Task: estimate the r2SCAN+rVV10 result for amorphous 75SiO2-14.4Al2O3-10.6Y2O3 (mol%) (remark: a learned potential made the glass).
Answer: ρ 2.951 g/cm^3, Young's modulus E 77.2 GPa, mean coordination of the cations 4.42, average distance between bonded atoms 1.823 Å and formation energy -3.15 eV atom⁻¹

Task: estimate the r2SCAN+rVV10 result for amorphous 71HfO2-29BaO (mol%) (remark: a learned potential made the glass).
Answer: ρ 7.798 g/cm^3, Young's modulus E 88.1 GPa, mean coordination of the cations 6.39, average distance between bonded atoms 2.327 Å and formation energy -3.62 eV atom⁻¹

Q: What does r2SCAN+rVV10 give for amorphous Hf0.91Sc0.09O0.782N0.782 (remark: a learned potential made the glass)?
A: The ρ is 9.547 g/cm^3, the Young's modulus E is 161 GPa, the mean coordination of the cations is 5.83, the average distance between bonded atoms is 2.134 Å and the formation energy is -2.70 eV atom⁻¹.

Task: estimate the r2SCAN+rVV10 result for amorphous Ge36Ag5Te59 (remark: a learned potential made the glass).
Answer: ρ 5.607 g/cm^3, Young's modulus E 25.2 GPa, average CN 3.04, average distance between bonded atoms 2.740 Å and formation energy 0.0612 eV atom⁻¹

Task: estimate the r2SCAN+rVV10 result for amorphous 69.5SiO2-19.8Al2O3-10.8SrO (mol%) (remark: a learned potential made the glass).
Answer: ρ 2.728 g/cm^3, Young's modulus E 84.8 GPa, mean coordination of the cations 4.38, average distance between bonded atoms 1.824 Å and formation energy -3.09 eV atom⁻¹

Task: estimate the r2SCAN+rVV10 result for amorphous In6Se94 (remark: a learned potential made the glass).
Answer: ρ 4.408 g/cm^3, Young's modulus E 13.7 GPa, average CN 2.20, average distance between bonded atoms 2.429 Å and formation energy 0.00648 eV atom⁻¹

Q: What does r2SCAN+rVV10 give for amorphous Hf0.63Ba0.37O0.798N0.555 (remark: a learned potential made the glass)?
A: The ρ is 7.690 g/cm^3, the Young's modulus E is 81.9 GPa, the mean coordination of the cations is 5.71, the average distance between bonded atoms is 2.399 Å and the formation energy is -2.66 eV atom⁻¹.

Task: estimate the r2SCAN+rVV10 result for amorphous Si0.76La0.24O1.414N0.31 (remark: a learned potential made the glass).
Answer: ρ 3.544 g/cm^3, Young's modulus E 87.9 GPa, mean coordination of the cations 4.70, average distance between bonded atoms 1.968 Å and formation energy -2.79 eV atom⁻¹

Task: estimate the r2SCAN+rVV10 result for amorphous 84.4HfO2-9.8Nb2O5-5.8La2O3 (mol%) (remark: a learned potential made the glass).
Answer: ρ 8.195 g/cm^3, Young's modulus E 115 GPa, mean coordination of the cations 6.40, average distance between bonded atoms 2.135 Å and formation energy -3.58 eV atom⁻¹

Task: estimate the r2SCAN+rVV10 result for amorphous 36.9Ga2O3-35.4ZnO-16.9In2O3-10.8SnO2 (mol%) (remark: a learned potential made the glass).
Answer: ρ 5.793 g/cm^3, Young's modulus E 105 GPa, mean coordination of the cations 4.76, average distance between bonded atoms 1.990 Å and formation energy -1.85 eV atom⁻¹

Task: estimate the r2SCAN+rVV10 result for amorphous 64In2O3-36Ga2O3 (mol%) (remark: a learned potential made the glass).
Answer: ρ 6.415 g/cm^3, Young's modulus E 118 GPa, mean coordination of the cations 5.28, average distance between bonded atoms 2.078 Å and formation energy -1.87 eV atom⁻¹

Task: estimate the r2SCAN result for Fe74Sc14B12 glass (remark: a learned potential made the glass).
Answer: ρ 6.454 g/cm^3, average CN 12.1, average distance between bonded atoms 2.602 Å and formation energy 0.0199 eV atom⁻¹

Q: What does r2SCAN+rVV10 give for amorphous 56.1Nb2O5-37.4HfO2-6.5Ta2O5 (mol%) (remark: a learned potential made the glass)?
A: The ρ is 5.388 g/cm^3, the Young's modulus E is 83.6 GPa, the mean coordination of the cations is 5.77, the average distance between bonded atoms is 1.996 Å and the formation energy is -3.03 eV atom⁻¹.

Task: estimate the r2SCAN result for Zr67Ir18Ca15 glass (remark: a learned potential made the glass).
Answer: ρ 7.170 g/cm^3, average CN 12.1, average distance between bonded atoms 3.200 Å and formation energy -0.215 eV atom⁻¹

Task: estimate the r2SCAN+rVV10 result for amorphous 43.5HfO2-38.8ZrO2-17.6Ta2O5 (mol%) (remark: a learned potential made the glass).
Answer: ρ 7.598 g/cm^3, Young's modulus E 120 GPa, mean coordination of the cations 6.24, average distance between bonded atoms 2.075 Å and formation energy -3.47 eV atom⁻¹

Q: What does r2SCAN+rVV10 give for amorphous 60.2Al2O3-30.5MgO-9.3K2O (mol%) (remark: a learned potential made the glass)?
A: The ρ is 2.890 g/cm^3, the Young's modulus E is 113 GPa, the mean coordination of the cations is 4.85, the average distance between bonded atoms is 2.044 Å and the formation energy is -3.09 eV atom⁻¹.

Q: What does r2SCAN+rVV10 give for amorphous Si0.63Al0.37O1.232N0.389 (remark: a learned potential made the glass)?
A: The ρ is 2.685 g/cm^3, the Young's modulus E is 129 GPa, the mean coordination of the cations is 4.09, the average distance between bonded atoms is 1.721 Å and the formation energy is -2.51 eV atom⁻¹.

Task: estimate the r2SCAN+rVV10 result for amorphous 25Ga2O3-42.5SnO2-32.5ZnO (mol%) (remark: a learned potential made the glass).
Answer: ρ 5.933 g/cm^3, Young's modulus E 124 GPa, mean coordination of the cations 5.04, average distance between bonded atoms 1.988 Å and formation energy -1.82 eV atom⁻¹

Task: estimate the a learned potential result for amorphous Sb25S75.
Answer: ρ 3.398 g/cm^3 and number density 37.56 atoms/nm³

Task: estimate the r2SCAN+rVV10 result for amorphous 51ZrO2-35SiO2-14HfO2 (mol%) (remark: a learned potential made the glass).
Answer: ρ 4.890 g/cm^3, Young's modulus E 106 GPa, mean coordination of the cations 5.51, average distance between bonded atoms 1.999 Å and formation energy -3.39 eV atom⁻¹

Q: What does r2SCAN+rVV10 give for amorphous Zr57Hf33Nb10 oxide (remark: a learned potential made the glass)?
A: The ρ is 6.561 g/cm^3, the Young's modulus E is 130 GPa, the mean coordination of the cations is 6.30, the average distance between bonded atoms is 2.106 Å and the formation energy is -3.58 eV atom⁻¹.

Task: estimate the r2SCAN+rVV10 result for amorphous Si65La21B14 oxide (remark: a learned potential made the glass).
Answer: ρ 3.294 g/cm^3, Young's modulus E 64.4 GPa, mean coordination of the cations 4.46, average distance between bonded atoms 1.886 Å and formation energy -3.08 eV atom⁻¹

Q: What does r2SCAN+rVV10 give for amorphous Si9Te77Se14 (remark: a learned potential made the glass)?
A: The ρ is 5.210 g/cm^3, the Young's modulus E is 16.7 GPa, the average CN is 2.35, the average distance between bonded atoms is 2.683 Å and the formation energy is 0.0242 eV atom⁻¹.

Q: What does r2SCAN give for Fe76B12Ti7Hf5 glass (remark: a learned potential made the glass)?
A: The ρ is 7.836 g/cm^3, the average CN is 12.3, the average distance between bonded atoms is 2.572 Å and the formation energy is 0.00713 eV atom⁻¹.

Q: What does r2SCAN+rVV10 give for amorphous Hf44Ta33Y23 oxide (remark: a learned potential made the glass)?
A: The ρ is 8.334 g/cm^3, the Young's modulus E is 121 GPa, the mean coordination of the cations is 6.51, the average distance between bonded atoms is 2.130 Å and the formation energy is -3.54 eV atom⁻¹.

Q: What does r2SCAN+rVV10 give for amorphous Ga30Ge28Se42 (remark: a learned potential made the glass)?
A: The ρ is 4.943 g/cm^3, the Young's modulus E is 49.0 GPa, the average CN is 3.46, the average distance between bonded atoms is 2.472 Å and the formation energy is -0.314 eV atom⁻¹.

Task: estimate the r2SCAN+rVV10 result for amorphous 64Y2O3-36Nb2O5 (mol%) (remark: a learned potential made the glass).
Answer: ρ 5.190 g/cm^3, Young's modulus E 108 GPa, mean coordination of the cations 6.49, average distance between bonded atoms 2.210 Å and formation energy -3.51 eV atom⁻¹

Q: What does r2SCAN+rVV10 give for amorphous 33.3La2O3-66.7SiO2 (mol%) (remark: a learned potential made the glass)?
A: The ρ is 4.709 g/cm^3, the Young's modulus E is 75.6 GPa, the mean coordination of the cations is 5.69, the average distance between bonded atoms is 2.211 Å and the formation energy is -3.43 eV atom⁻¹.

Q: What does r2SCAN+rVV10 give for amorphous 43.8ZnO-30.3HfO2-12.4In2O3-13.5ZrO2 (mol%) (remark: a learned potential made the glass)?
A: The ρ is 7.167 g/cm^3, the Young's modulus E is 116 GPa, the mean coordination of the cations is 5.36, the average distance between bonded atoms is 2.087 Å and the formation energy is -2.59 eV atom⁻¹.

Q: What does r2SCAN+rVV10 give for amorphous In18Ge9Te66S7 (remark: a learned potential made the glass)?
A: The ρ is 5.544 g/cm^3, the Young's modulus E is 23.2 GPa, the average CN is 2.92, the average distance between bonded atoms is 2.767 Å and the formation energy is -0.131 eV atom⁻¹.

Task: estimate the r2SCAN+rVV10 result for amorphous 53SiO2-47MgO (mol%) (remark: a learned potential made the glass).
Answer: ρ 2.709 g/cm^3, Young's modulus E 93.6 GPa, mean coordination of the cations 4.39, average distance between bonded atoms 1.833 Å and formation energy -2.98 eV atom⁻¹

Task: estimate the r2SCAN+rVV10 result for amorphous Sb22Ge10Sn10Se58 (remark: a learned potential made the glass).
Answer: ρ 5.115 g/cm^3, Young's modulus E 20.9 GPa, average CN 2.70, average distance between bonded atoms 2.616 Å and formation energy -0.232 eV atom⁻¹